Crystal & Space group & System & Method & Result \\
\hline
Ge5Si & P3m1 & -0.8% uniaxial strain along [0001] & Tersoff (force field) & strain energy E$_{s}$ 0.708 meV atom⁻¹; uniaxial stress σ (positive in tension) -1.279 GPa \\
MgBe$_{3}$SeTe$_{3}$ & R3m, #160 & -2.4% uniaxial deformation along [0001] & GFN1-xTB (tight binding) & strain energy E$_{s}$ 6.423 meV atom⁻¹; uniaxial stress σ (positive in tension) -3.922 GPa \\
ordered Na$_{0.5}$Li$_{0.5}$InTe$_{2}$ & I$\bar{4}$, #82 & under +1.5% shear between [001] and [100] & PBEsol+D3(BJ) & strain energy E$_{s}$ 0.189 meV atom⁻¹; shear component of the stress tensor 0.117 GPa \\
Zn$_{3}$Mg$_{4}$O$_{7}$ & I4/mmm, #139 & biaxially strained by -1.5% in the (001) plane & DFT (PBEsol) & strain energy E$_{s}$ 4.244 meV atom⁻¹; mean in-plane stress (negative in compression) -4.866 GPa \\